DFT results

At the r²SCAN ΔSCF on r²SCAN+rVV10 geometries level, a Cl atom (bonded to Si; Cl-Si 2.11 Å; one of 3 alike) of intact adsorbed SiCl4 on Si(100)-(2×1) with one NH2 and one H coadsorbed on each dimer in a non-alternating arrangement along the row (areal coverage of 0.85 per square nanometer) (remark: its lab check passed, but had no case like this) shows a core-level Cl 2p3/2 binding energy (from the vacuum level of the adsorbate-free surface, calibrated to one measured line) of 203.64 eV.

At the RPBE ΔSCF on r²SCAN+rVV10 geometries level, a Cl atom (bonded to Ti of the surface; accepting an H bond from N; one of 2 alike) of reacted Cl2 (split into 2 × Cl (on Ti)) on TiN(111), with a full layer of NH in the places of the next N (coverage 1.08 per nm²) (remark: its lab check passed, but had no case like this; an idealized termination; other products may be lower) shows a core-level Cl 2p3/2 binding energy (from the Fermi level, calibrated to one measured line) of 198.00 eV.

According to r²SCAN ΔSCF on r²SCAN+rVV10 geometries, a Cl atom (in Cl3Si; bonded to Si; one of 3 alike) of reacted SiCl4 (split into Cl3Si (on O) and Cl (on Hf)) on am-HfO2 with a surface F concentration of 6.7 at./nm² (areal coverage of 0.84 per square nanometer) (remark: its lab check passed, but had no case like this; one small patch, and a learned potential made the glass; the surface is metastable, as it has a lower form; other products may be lower) has a core-level Cl 2p3/2 binding energy (from the vacuum level of the adsorbate-free surface, calibrated to one measured line) of 205.64 eV.

According to HSE06 ΔSCF on r²SCAN+rVV10 geometries, a surface Cl atom (bonded to Al of the adsorbate; 2.2 Å above the adsorbate-free surface's top heavy atom) beside reacted AlEt3 (split into C4H10AlCl (with Cl from the slab, with no bond to the surface) and C2H5 (on Si)) on dimerized (100) surface of Si0.5Ge0.5 with (2×1) periodicity and one chlorine atom adsorbed on each dimer atom (areal coverage of 0.82 per square nanometer) (remark: its lab check passed, but had no case like this; one random arrangement of the alloy; other products may be lower) has a core-level Cl 2p3/2 binding energy (from the vacuum level of the adsorbate-free surface, calibrated to one measured line) of 203.60 eV.